## bare GaAs(110), reaction GeH4(g) → GeH3* + H* (dissociative adsorption; GeH3 goes to the Ga atom and H to the As atom) at two bonded surface atoms (bare Ga and bare As), in-plane supercell area 1.35 nm²
HSE06-D3(BJ)//r2SCAN+rVV10 results
remark: not checked against measurements
adsorption energy before reaction (negative if bound): -0.48 eV
E(product) − E(separated reactants): -0.20 eV
E_rxn at the most stable site found (product vs. separated reactants): -0.91 eV